According to DFT-r2SCAN, M′-type NdTaO$_{4}$ has a constant-volume specific heat capacity at 298 K of 0.295 J/g·K.

According to r²SCAN+rVV10, Cs$_{2}$AgNbS$_{4}$ in Fddd has a constant-volume specific heat capacity at 298 K of 0.310 J/g·K.

At the DFT-r2SCAN level, ZrPtGe in F-43m shows a constant-volume specific heat capacity at 298 K of 0.197 J/g·K.

According to r²SCAN+U, FePdPt$_{2}$O$_{6}$ in Cmmm has a constant-volume specific heat capacity at 298 K of 0.280 J/g·K.

At the DFT-r2SCAN level, alpha-Bi$_{2}$Ti$_{4}$O$_{11}$ shows a constant-volume specific heat capacity at 298 K of 0.417 J/g·K.

According to r²SCAN+rVV10, CsSm$_{2}$Ag$_{3}$Te$_{5}$ in Cmcm has a constant-volume specific heat capacity at 298 K of 0.193 J/g·K.

According to DFT-r2SCAN, Zn4SeS3 in R3m has a constant-volume specific heat capacity at 298 K of 0.418 J/g·K.

According to r²SCAN+rVV10, MgZnSe$_{2}$ in Pmn2$_{1}$ has a constant-volume specific heat capacity at 298 K of 0.375 J/g·K.

According to DFT-r2SCAN, CsH$_{3}$P$_{2}$O$_{6}$ in P$\bar{1}$ has a constant-volume specific heat capacity at 298 K of 0.560 J/g·K.

According to DFT-r2SCAN, scheelite-type HfSiO4 in I41/a has a constant-volume specific heat capacity at 298 K of 0.362 J/g·K.

At the r²SCAN+U level, Sr$_{4}$NiO$_{6}$ in R$\bar{3}$c shows a constant-volume specific heat capacity at 298 K of 0.452 J/g·K.

According to DFT-r2SCAN, Na3Ca3InP4 in P63mc has a constant-volume specific heat capacity at 298 K of 0.599 J/g·K.

According to DFT-r2SCAN, CsNO$_{3}$ in P3$_{1}$ has a constant-volume specific heat capacity at 298 K of 0.435 J/g·K.

According to r²SCAN+rVV10, BiScSe3 in R3m has a constant-volume specific heat capacity at 298 K of 0.244 J/g·K.

At the r²SCAN+U level, rhombohedral CoZrF$_{6}$ shows a constant-volume specific heat capacity at 298 K of 0.640 J/g·K.

At the DFT-r2SCAN level, AgSb$_{5}$O$_{13}$ in Cmcm shows a constant-volume specific heat capacity at 298 K of 0.377 J/g·K.

At the DFT-r2SCAN level, Er2(C2O4)(HPO3)2·4H2O in P-1 shows a constant-volume specific heat capacity at 298 K of 0.622 J/g·K.

According to DFT-r2SCAN, La$_{3}$MgAlS$_{7}$ in P6$_{3}$ has a constant-volume specific heat capacity at 298 K of 0.392 J/g·K.

According to DFT-r2SCAN, LaC$_{2}$IO$_{6}$ in C2/c has a constant-volume specific heat capacity at 298 K of 0.424 J/g·K.

At the r²SCAN+U level, V$_{3}$O$_{5}$F in Pmn2$_{1}$ shows a constant-volume specific heat capacity at 298 K of 0.671 J/g·K.

At the DFT-r2SCAN level, phenakite-type Li$_{2}$BeF$_{4}$ shows a constant-volume specific heat capacity at 298 K of 1.28 J/g·K.

According to DFT-r2SCAN, Na$_{6}$CeO$_{5}$ in I4mm has a constant-volume specific heat capacity at 298 K of 0.729 J/g·K.

At the DFT-r2SCAN level, Ca$_{3}$AlP$_{3}$ in Cmce shows a constant-volume specific heat capacity at 298 K of 0.656 J/g·K.

At the DFT-r2SCAN level, Eu$_{2}$BrClF$_{2}$ in P4mm shows a constant-volume specific heat capacity at 298 K of 0.309 J/g·K.